[a mean-field microkinetic model on RPBE//rev-vdW-DF2 (worse than guessing on published processes)] thermal atomic layer deposition of ZrSi2 on Si-terminated ZrSi2(021) (cell setting c < a < b) using ZrBr4 followed by SiH2Cl2, doses: 10 Pa for 2 s then 100 Pa for 10 s, with 5 s purges (remark: this model missed its lab check; some by-products' volatility is assumed; no growth of ZrSi2; that may be false, as this functional puts deposition too far uphill): net growth per cycle (GPC) of Si at 100 °C = 0.00 atoms/nm², net growth per cycle (GPC) of Zr at 100 °C = 0.00 atoms/nm², net growth per cycle (GPC) of Si at 200 °C = 0.00 atoms/nm², net growth per cycle (GPC) of Zr at 200 °C = 0.00 atoms/nm², net growth per cycle (GPC) of Si at 300 °C = 0.00 atoms/nm², net growth per cycle (GPC) of Zr at 300 °C = 0.00 atoms/nm²
[a mean-field microkinetic model on rev-vdW-DF2 (worse than guessing on published processes)] thermal ALD of TiSi2 from Ti(C6H6)2 with successive SiHCl3 and H2 doses, on the (021) face (a < c < b) of C49-TiSi2 terminated by Si, doses: 10 Pa for 2 s then 100 Pa for 10 s then 100 Pa for 10 s, with 5 s purges (remark: this model missed its lab check; growth from the precursor alone may be false; the model has no sink for the precursor's carbon, so any that stays limits growth; some by-products' volatility is assumed; etching, with solid C favoured; that may be false, as this functional puts deposition too far uphill): net growth per cycle (GPC) of Si at 300 °C = -0.36 atoms/nm², net growth per cycle (GPC) of Ti at 300 °C = -0.18 atoms/nm²
[a mean-field microkinetic model on r²SCAN+rVV10//rev-vdW-DF2 (worse than guessing on published processes)] sequential thermal exposure of Si/Ti-terminated Ti5Si3(0001) to Ti(N(CH3)2)4 and then SiH2Cl2 for Ti5Si3 ALD, doses: 10 Pa for 2 s then 100 Pa for 10 s, with 5 s purges (remark: this model missed its lab check; the model has no sink for the precursor's carbon, so any that stays limits growth; some by-products' volatility is assumed; no growth of Ti5Si3, with solid TiCl3 favoured; that may be false, as this functional puts deposition too far uphill): net growth per cycle (GPC) of Si at 100 °C = 0.00 atoms/nm², net growth per cycle (GPC) of Ti at 100 °C = 0.00 atoms/nm²